First-principles data

compound  symmetry  system  method  remark  result
cubic diamond (carbon)  -  Br diffusing interstitially, path: the lowest for long-range travel, charge +1  hybrid DFT (HSE06)  the same calculation in r2SCAN missed its lab check  migration volume (positive if pressure raises the barrier) 0.2 Å³; slope of the migration barrier with tensile biaxial strain in the (001) plane (minimum over orientations) -40 meV/%; slope of the migration barrier with tensile biaxial strain in the (001) plane (maximum over orientations) 2 meV/%; slope of the migration barrier with tensile strain under uniaxial stress along [110] (minimum over orientations) -290 meV/%; slope of the migration barrier with tensile strain under uniaxial stress along [110] (maximum over orientations) 292 meV/%
polar orthorhombic hafnia  Pca2_1  Mo diffusing interstitially, path: the lowest for long-range travel along one line, charge +2  hybrid DFT (HSE06)  a change of spin could lower the barrier; a rival form or path lies close; not checked against measurements  migration volume (positive if pressure raises the barrier) 0.5 Å³; slope of the migration barrier with tensile biaxial strain in the (001) plane 67 meV/%; slope of the migration barrier with tensile strain under uniaxial stress along [100] 3 meV/%
wurtzite gallium(III) nitride  -  Mn diffusing interstitially, path: the lowest for long-range travel within one plane, charge +2  DFT (r2SCAN)  a rival form or path lies close; not checked against measurements  migration volume (positive if pressure raises the barrier) 4.5 Å³
fcc copper  -  vacancy-assisted diffusion of substitutional Mo on Cu sites, path: the lowest for long-range travel  DFT-PBEsol  a rival form or path lies close; this method missed its lab check  migration volume (positive if pressure raises the barrier) -0.8 Å³; slope of the migration barrier with tensile biaxial strain in the (111) plane (minimum over orientations) -25 meV/%; slope of the migration barrier with tensile biaxial strain in the (111) plane (maximum over orientations) 47 meV/%; slope of the migration barrier with tensile strain under uniaxial stress along [100] (minimum over orientations) -76 meV/%; slope of the migration barrier with tensile strain under uniaxial stress along [100] (maximum over orientations) 40 meV/%
β-Ga2O3  C2/m  Cl migration by the interstitial mechanism, path: the lowest for long-range travel along one line, charge -1  DFT-PBEsol  a rival form or path lies close; not checked against measurements  migration volume (positive if pressure raises the barrier) 0.0 Å³; slope of the migration barrier with tensile biaxial strain in the (001) plane -16 meV/%; slope of the migration barrier with tensile strain under uniaxial stress along [100] 22 meV/%
aluminum (Al)  Fm-3m  vacancy-assisted diffusion of substitutional W on Al sites, path: the lowest for long-range travel  DFT (r2SCAN)  the same calculation in PBEsol missed its lab check  migration volume (positive if pressure raises the barrier) 1.6 Å³; slope of the migration barrier with tensile biaxial strain in the (111) plane (minimum over orientations) -47 meV/%; slope of the migration barrier with tensile biaxial strain in the (111) plane (maximum over orientations) 24 meV/%; slope of the migration barrier with tensile strain under uniaxial stress along [100] (minimum over orientations) -87 meV/%; slope of the migration barrier with tensile strain under uniaxial stress along [100] (maximum over orientations) 39 meV/%
hcp ruthenium metal  -  vacancy-assisted diffusion of substitutional Ti on Ru sites, path: the lowest for long-range travel  RPBE  a rival form or path lies close; the same calculation in PBEsol missed its lab check  migration volume (positive if pressure raises the barrier) 2.0 Å³; slope of the migration barrier with tensile biaxial strain in the (001) plane -74 meV/%; slope of the migration barrier with tensile strain under uniaxial stress along [100] (minimum over orientations) -60 meV/%; slope of the migration barrier with tensile strain under uniaxial stress along [100] (maximum over orientations) 23 meV/%
4H-SiC  P63mc  S migration by the vacancy mechanism, path: the lowest for long-range travel within one plane, on Si's site, paired with a vacancy of Si, charge -2  DFT-PBEsol  a rival form or path lies close; not checked against measurements  migration volume (positive if pressure raises the barrier) 1.5 Å³; slope of the migration barrier with tensile biaxial strain in the (001) plane -72 meV/%; slope of the migration barrier with tensile strain under uniaxial stress along [100] (minimum over orientations) -76 meV/%; slope of the migration barrier with tensile strain under uniaxial stress along [100] (maximum over orientations) 46 meV/%